We ran rVV10 on Tl2Au2I3Br5 (No. 1) ((001) in-plane biaxial strain of +3%, no out-of-plane cell relaxation) (remark: without LO-TO splitting) and found that its highest zone-center phonon frequency is 215 cm⁻¹.